At the PBEsol+D3(BJ) level, Mg2SiGeP2As2 [P1, #1] (ordered P1 structure with 50% unlike-atom pairs) (remark: doubtful: it includes the strain energy of another functional's geometry) shows an energy relative to the C2 order with 67% unlike pairs of 3.398 meV/atom.